At the r2SCAN level, a Se-for-S substitution (SeS) (next to 3 Re) in Re3SnS4Te4 (R3m, no. 160) (1 out of 16) shows a substitution energy of 0.37 eV.
At the PET-OMat-S (machine-learned potential) level, Sr4Rh2Au2CN (I4/mmm) shows an energy of formation of -0.55 eV/atom.
According to LDA, RhNi3Si2(010) (Pmc21, no. 26) (20.7 Å thick) (remark: doubtful: it includes the strain energy of another functional's geometry) has a surface energy of 2.74 J/m2.
At the HSE06 level, the (10-11) surface of Pd2CuIn4 (R-3m) (7.3 Å film) shows a calculated band gap of 0.00 eV.
According to PBEsol, Ir(0001) (P63/mmc, no. 194) (4.4 Å thick) has a density of states within about 0.2 eV of the Fermi level of 1.503 states/eV per atom.
According to LDA, Sc4SiSe3(100) (I4/mmm, no. 139) (13.5 Å thick) (remark: doubtful: it includes the strain energy of another functional's geometry) has a surface energy of 0.83 J/m2.
According to PBEsol, Sr3Pd2As3 (Cmcm, no. 63) has a volume of 23.9 Å³/atom.
According to HSE06, Fr2TeS2(110) (Cmc21, no. 36) (19.2 Å thick) has a mean distance to the nearest neighbour of 2.883 Å, a distance between the film's outermost nuclei of 18.88 Å and a shortest distance between two atoms of 2.373 Å.